Simulation summary

| Formula | Space group | Theory | Colour CIELAB (L*) | Colour CIELAB (a*) | Colour CIELAB (b*) | Colour CIELAB (C*) |
|---|---|---|---|---|---|---|
| ScNbSb | No. 62 | r²SCAN | 75 | 1 | 2 | 2 |
| LaAuBi2 | P4/nmm | r2SCAN+rVV10 | 82 | 0.00 | 2 | 2 |
| ordered Hf0.5Zr0.5Rh3 | No. 123 | r²SCAN | 76 | 19 | -4 | 19 |
| Ca3Pt4Ga4 | No. 217 | r²SCAN | 76 | 2 | 17 | 17 |
| La2Pt4AgSi3 | No. 115 | r²SCAN | 73 | 2 | 1 | 2 |
| TaAu3 | No. 123 | r²SCAN | 80 | 0.00 | 14 | 14 |
| Ba2Zn3In4Ga | P-4m2 | r²SCAN | 79 | 3 | -3 | 4 |
| Ta3W | No. 71 | r²SCAN | 75 | 1 | 0.00 | 1 |
| Ca3Cu2Zn2Bi4 | P-3m1 | r2SCAN+rVV10 | 79 | 0.00 | 1 | 1 |
| HfPt7 | I4/mmm | r²SCAN | 85 | -3 | 10 | 11 |
| La2Ni3IrGa4 | No. 115 | r²SCAN | 81 | -3 | 7 | 7 |
| MoGa12Al6 | No. 148 | r²SCAN | 87 | 1 | 0.00 | 1 |
| BaCuAg | No. 119 | r²SCAN | 82 | 2 | 12 | 13 |
| La8As3PSe4 | No. 166 | r2SCAN+rVV10 | 56 | -10 | -7 | 12 |
| Cu3AgAu4 | No. 51 | r²SCAN | 85 | 0.00 | 10 | 10 |
| YPdIn5 | No. 123 | r²SCAN | 85 | -1 | 4 | 5 |
| Mo2NiPt | Pmmn | r²SCAN | 82 | 0.00 | -2 | 2 |
| Zr6Rh5Ir | No. 71 | r²SCAN | 71 | 8 | 6 | 10 |
| LaBiS | No. 139 | r2SCAN+rVV10 | 71 | -1 | 12 | 12 |
| BaSr2Ge4 | No. 71 | r²SCAN | 67 | -1 | -8 | 8 |
| Ag5Sn3 | No. 63 | r²SCAN | 89 | -1 | 1 | 2 |
| ScNi7 | No. 187 | r²SCAN | 81 | 2 | 8 | 8 |
| Y6InGa2 | Immm | r²SCAN | 76 | 2 | 5 | 6 |
| Sr2Ni4ZnGe3 | No. 115 | r²SCAN | 81 | -3 | 11 | 12 |
| Mg3RuPd2Sn3 | No. 189 | r²SCAN | 74 | 1 | -1 | 1 |
| Y8SiAs4S3 | R-3m | r²SCAN | 60 | 3 | -5 | 6 |
| V2PdC | No. 194 | r²SCAN | 83 | 1 | 5 | 5 |
| ScZrCoRu | No. 216 | r²SCAN | 77 | -1 | 2 | 3 |
| Y2PdPt | P4/mmm | r²SCAN | 74 | 0.00 | 13 | 13 |
| TiAu4In | Pmmm | r²SCAN | 79 | 4 | -3 | 5 |
| La2MgBi5 | Cmmm | r2SCAN+rVV10 | 82 | 0.00 | 1 | 1 |
| La2Rh3Cu | No. 166 | r²SCAN | 79 | 2 | 4 | 5 |